DFT results

## In4P4SZn [R3m]
r2SCAN+rVV10 results
distance to the next valence band: 0.00 eV

## C12H7BrN2O2S [P-1]
r2SCAN+rVV10 results
shear modulus: 5.8 GPa
Young's modulus: 15.2 GPa
Poisson ratio: 0.31
density: 1.91 g/cm³
hydrostatic bulk modulus: 12.8 GPa
universal anisotropy index: 1.7

## FKO4SSn [P-1]
r²SCAN results
electrons per atom (filled shells, K 3p): 6.0
band centre from the valence band top (filled shells, K 3p): -11.85 eV
electrons per atom (filled shells, Sn 5s): 1.7
band centre from the valence band top (filled shells, Sn 5s): -3.42 eV
electrons per atom (filled shells, Sn 5p): 1.0
band centre from the valence band top (filled shells, Sn 5p): -3.95 eV

## Ca2O7SrTi2 [I4/mmm]
r²SCAN results
gap slope with pressure: 10.6 meV/GPa
calculated gap slope with log volume: -1.75 eV
hydrostatic bulk modulus: 165 GPa

## scheelite gadolinium niobate
r²SCAN results
mean electron mass: 3.80 m_e

## FeNiTi6 [I4/mmm]
r²SCAN results
remark: metallic, and in good metals electrons carry most of the heat
bulk over shear modulus: 2.03
longitudinal sound speed: 6.18 km/s
transverse sound speed: 3.37 km/s
mean sound speed: 3.76 km/s
Debye temperature: 452 K
minimum lattice thermal conductivity: 1.2 W/(m K)

## PdS3Y4 [Cmmm]
r²SCAN results
interband ε2 (3 eV): 4.8
interband ε2 (5 eV): 5.2

## Li2AgVCl6 [R3]
r2SCAN+U results
net moment: 0.20 μB/atom

## BaCuZnSi2 [I-4m2]
r²SCAN results
mean Bader basin volume (Ba): 23.7 Å³
mean Bader basin volume (Cu): 16.0 Å³
mean Bader basin volume (Zn): 15.7 Å³
mean Bader basin volume (Si): 21.2 Å³

## B3Ir4Zn [Pmmm]
r²SCAN results
shear modulus: 92.2 GPa
Young's modulus: 249 GPa
Poisson ratio: 0.35
density: 15.7 g/cm³
hydrostatic bulk modulus: 271 GPa
universal anisotropy index: 1.6

## CaY2Pt2 [P4/mbm]
r²SCAN results
mean Bader charge (Ca): 1.11 e
mean Bader charge (Y): 1.64 e
mean Bader charge (Pt): -2.20 e

## Y5Mg [Cm]
r²SCAN results
bulk modulus: 40 GPa